BiAc2Rb3S6 [No. 12] by r2SCAN+rVV10 -> 5f-projected electron count per Ac site in the occupied bands 0.5, centroid of the occupied Ac 5f PDOS (E_VBM = 0) -2.28 eV, 3p-projected electron count per S site in the occupied bands 4.9, centroid of the occupied S 3p PDOS (E_VBM = 0) -1.03 eV